First-principles data

amorphous oxide with a metal composition of In:Ga:Zn = 1:1:4, O atom (bonded to 1 In and 3 Zn; 3.80 Å from the defect) at an O vacancy holding two H (charge +2; as one H on metal and a hydroxyl; the missing O was bonded to 4 Zn; nearest metals Zn at 2.0 Å, Zn at 2.3 Å, Zn at 2.3 Å, Zn at 2.3 Å and Zn at 3.5 Å)
functional: HSE06 on r²SCAN geometries
remark: such values missed their lab check; a learned potential made the glass
quadrupole coupling C_Q of ¹⁷O: -2.59 MHz

an O vacancy near the interface of SiO2 on the polar faces of GaN, 3.6 Å into the amorphous SiO2 from interface 1, the Ga face, (0001), of GaN against SiO2, at a site bonded to 2 Si
functional: HSE
remark: one site in one model; this method missed its lab check
isotropic Si-29 hyperfine coupling of the atom with the most spin (charge state +1): -1114.4 MHz

one Na atom on free-standing monolayer 1T-PtSe2 with one Se vacancy in the upper face
functional: rev-vdW-DF2 on r²SCAN+rVV10 geometries
remark: the same calculation in r2SCAN+rVV10 missed its lab check
binding energy (at its deepest site, against the free atom, positive if bound): 2.26 eV
energy relative to the free atom (at the transition state for passing through): 0.57 eV
energy relative to an adatom on the pristine sheet (at its deepest site): -0.77 eV
energy relative to an adatom on the pristine sheet (at the transition state for passing through): 2.06 eV

decomposition of surface-bound CH4 to surface-bound CH3 and H on Ru(0001) with 13.8 coadsorbed CH per nm², slab cell with a surface area of 1.02 nm²
functional: rev-vdW-DF2
remark: this method missed its lab check on clean surfaces' barriers
activation barrier from the adsorbed reactant: 1.81 eV
reverse activation barrier from the separately adsorbed products: 0.24 eV
energy of the transition state relative to the gas-phase reactant: 1.67 eV
energy of the transition state less that on the clean surface, both relative to the gas: 1.15 eV

gaseous VCl2, name: vanadium dichloride
functional: ωB97M-V//ωB97X-D3(BJ)
V 3d share of the extra electron's orbital in the relaxed anion: 88 %
Cl 3p share of the extra electron's orbital in the relaxed anion: 10 %
root-mean-square radius of the extra electron's orbital in the relaxed anion: 1.2 Å

surface reaction C2H2(ads) + O(ads) → CHC(ads) + OH(ads) on Ir(211)
functional: harmonic transition-state theory on r²SCAN+rVV10//rev-vdW-DF2
remark: the same calculation in rev-vdW-DF2 missed its lab check on barriers
log10 of the forward rate constant in s⁻¹ (200 °C, per site at unit coverages): -7.6
log10 of the forward rate constant in s⁻¹ (300 °C, per site at unit coverages): -3.9
log10 of the forward rate constant in s⁻¹ (400 °C, per site at unit coverages): -1.3
log10 of the backward rate constant in s⁻¹ (300 °C, per site at unit coverages): -5.4

electron-impact ion-pair formation from gas-phase CF3 giving CF2⁺ and F⁻
functional: PBE0-D3(BJ)//ωB97X-D3(BJ)
remark: not checked against measurements
thermochemical threshold energy at 0 K: 11.77 eV

NF3 on am-SiO2 with a surface OH concentration of 4.1×10¹⁴ cm⁻², coverage 0.69 per nm², reacted: split into NOF (with O from the surface, unbound) and 2 × F (on Si), 2 F-N bonds opened
functional: ωB97M-V//r²SCAN+rVV10
remark: the same calculation in r2SCAN+rVV10 missed its lab check; one small patch, and a learned potential made the glass; the surface is metastable, as it has a lower form; other products may be lower
reactive adsorption energy from the gas (negative if exothermic): -4.47 eV

substitutional I at a site 2.1 Å below the Cu(111) surface
functional: RPBE on rescaled rev-vdW-DF2 geometries
remark: the same calculation in rev-vdW-DF2 missed its lab check on pure metals; metastable, as a structure with a displaced host atom lies over 1 eV lower
substitution energy (I taken from gaseous HI minus ½ H2, Cu returned to solid Cu): 2.71 eV
segregation energy (from the like site 4.1 Å deep, negative if this site is favored): -0.15 eV

bare Mo(110) surface, bis(tert-butylimido)bis(dimethylamido)molybdenum adsorbed on a full inhibitor layer of (dimethylamino)trimethylsilane (bound by SiMe3(NMe2) → SiC5H14N* + ½ H2; 2.0 per nm²), less one molecule per cell,, in-plane cell area 1.54 nm²
functional: transition-state theory on r²SCAN+rVV10
remark: not checked against measurements; with estimated vibrations
Arrhenius activation energy of molecular desorption (250 °C): 3.34 eV
log10 of the prefactor of molecular desorption in s⁻¹ (250 °C): 23.3
log10 of the rate constant of molecular desorption in s⁻¹ (150 °C): -16.5
log10 of the rate constant of molecular desorption in s⁻¹ (250 °C): -8.9
log10 of the rate constant of molecular desorption in s⁻¹ (350 °C): -3.8

the gas-phase reaction AlH2(vinyl) → AlH + C2H4
functional: r²SCAN-D4//PBE0-D3(BJ)
remark: not checked against measurements
reaction enthalpy at 298 K: 144.1 kJ/mol

CH2CCH adsorbed on the nitrogen-terminated (10-11) face of epsilon-phase TaN
functional: rev-vdW-DF2
shortest bond from adsorbate C to surface Ta: 2.16 Å
C-H bond length within the adsorbate: 1.10 Å
longest C-C bond length within the adsorbate: 1.46 Å

amorphous form of InGaZnO4, O atom (bonded to 1 In, 1 Ga and 2 Zn; 3.92 Å from the defect) at an O vacancy holding one H (charge -1; as H on metal; the missing O was bonded to 1 In, 1 Ga and 2 Zn; nearest metals Ga at 1.7 Å, Zn at 2.0 Å, Zn at 2.4 Å, In at 3.1 Å and Ga at 3.2 Å)
functional: r²SCAN
remark: not checked against measurements; a learned potential made the glass; it may ionize in a larger cell; metals trap two of the electrons, and in HSE06 such forms are almost never as stable as charge +1; without the cell's charged background, about 0.2 eV higher per unit of positive charge; with the core hole its sign may differ
initial-state O 1s binding-energy shift (relative to its element's mean in the defect-free film): -0.37 eV
initial-state O 1s binding-energy shift (relative to the same atom without the defect): -0.18 eV

a parallel bilayer of InSe sliding from AbbA BccB to AbbA CaaC stacking, under a vertical pressure of 1 GPa, sites lettered from the bottom, anions in capitals
functional: optB86b-vdW
remark: not checked against measurements; sensitive to the choice of valence shells
energy of a shear domain wall (Frenkel-Kontorova model): 0.802 eV/nm
energy of a tensile domain wall (Frenkel-Kontorova model): 1.331 eV/nm
width of a tensile domain wall (Frenkel-Kontorova model): 4.41 nm

SiCl4 adsorbed on bare zinc-blende ZnS(110), coverage 0.82 per nm², intact
functional: RPBE-D3//r²SCAN+rVV10
remark: the same calculation in r2SCAN+rVV10 missed its lab check; at best metastable, as a reacted form is lower in r2SCAN+rVV10
adsorption energy (negative if bound): -0.41 eV

Ca atom inserted into amorphous InGaZnO4, in charge state +2, EF = (E_VBM + E_CBM)/2, averaged over the most favourable site per cell
functional: r²SCAN+rVV10 on r²SCAN geometries
remark: not checked against measurements; a learned potential made the glass
solution energy (against bulk Ca): -6.30 eV
solution energy (against a free Ca atom): -8.54 eV

4-layer stack of H-MoTe2 in AbA CaC AbA BaB stacking, stacking order: bottom → top, anions: uppercase
functional: r²SCAN+rVV10
remark: not checked against measurements
interlayer binding energy (per interface): 21.95 meV/Å²
electrostatic potential step (vacuum above minus below): -0.9 mV
out-of-plane 2D polarization (positive upward): -0.008 pC/m

Si in Fd-3m, 30° Shockley partial dislocation with an Co interstitial, Burgers vector 1/6⟨112⟩, line along ⟨110⟩, glide plane (111), core structure: glide set, with its core atoms paired along the line, one defect per 15.4 Å of line
functional: HSE06 on r²SCAN geometries
remark: the same calculation in r2SCAN missed its lab check; for the charge and state that HSE06 prefers
binding energy to the dislocation (positive if they attract, charge +1): 0.10 eV
binding energy to the dislocation (positive if they attract, charge 0): 0.56 eV
binding energy to the dislocation (positive if they attract, charge -1): 0.91 eV

NH2 adlayer on the Si-terminated CoSi2 (111) facet, slab cell with a surface area of 1.12 nm²
functional: rev-vdW-DF2
remark: the surface itself rearranges; at best metastable in rev-vdW-DF2
work function (13.5 per nm²): 2.65 eV
mean Bader charge per adsorbate (13.5 per nm²): -0.72 e

gas-phase dissociation GeMe(SiH3) → GeMe + SiH3
functional: PBE0-D3(BJ)//ωB97X-D3(BJ)
remark: not checked against measurements
bond dissociation energy at 0 K: 2.37 eV

zinc-blende AlSb, O in an interstitial position, defect charge -2, concentration 1e20 cm⁻³, carrier-phonon scattering not included
functional: r²SCAN + T-matrix and Boltzmann transport
remark: this method missed its lab check on dopants that give free carriers; the defect's scattering is probably a little low
lattice thermal conductivity at 300 K (free paths limited by boundaries to 20 nm): 3.50 W/(m K)
lattice thermal conductivity at 300 K (free paths limited by boundaries to 100 nm): 6.21 W/(m K)
lattice thermal conductivity at 300 K (free paths limited by boundaries to 1000 nm): 10.8 W/(m K)

polar o-Hf0.5Zr0.5O2 with 12.5% of the cations replaced by Sc and 3.12% of the O sites left vacant as compensation, zero pressure, one Hf14Zr14Sc4O62 SQS
functional: r²SCAN+rVV10
effective coordination number of O: 3.4
mean bond length of O: 2.133 Å

bare (100)-oriented germanium surface with asymmetric dimers in a primitive (2×2) pattern, C atom (bonded to 2 H, C and S) of intact adsorbed EtSH, surface concentration Γ = 0.78 nm⁻²
functional: r²SCAN on r²SCAN+rVV10 geometries
remark: less sure, as electrons probably drifted into a level that the hole pulls down
Bader charge of C (with the core hole, counting its charge): -1.11 e
adsorbate's gain of Bader electrons with the core hole (which overstates the charge transfer): 0.32

In-Zn-O in the amorphous phase (In:Zn at. ratio 1:3), O atom (neighbours Zn at 1.94 Å (which has 4 O), Zn at 2.00 Å (4 O), In at 2.12 Å (6 O), In at 2.15 Å (6 O)), quenched sample no. 4, free of defects, convolved with a 1 eV broadening function, energies calibrated on the observed peak of ZnO
functional: r²SCAN with a full core hole
remark: such values missed their lab check; a learned potential made the glass
onset of the O K-edge absorption (where the cross-section reaches 0.25 Mb): 532.41 eV
centroid of the O K-edge absorption (over 528 to 548 eV): 538.52 eV
peak energy of the O K-edge absorption (1st of 2 peaks): 534.3 eV
peak energy of the O K-edge absorption (2nd of 2 peaks): 538.2 eV